DFT results

r²SCAN run on LiAgO (Cmme) finished: density = 5.92 g/cm³, energy above competing phases = 72 meV/atom, cohesive energy = 3.48 eV/atom